Simulation summary

According to r2SCAN, Al7Mg6 in R-3m has a bulk resistivity at room temperature of 10 μΩ-cm. At the PBEsol + SOC level, ScIr2In in P4/mmm shows a bulk resistivity at room temperature of 13 μΩ-cm. Measurements on HfB2 (P6/mmm) find a resistivity of 11 μΩ cm. According to r2SCAN, AlB2-type HfB2 has a bulk resistivity at room temperature of 5 μΩ-cm.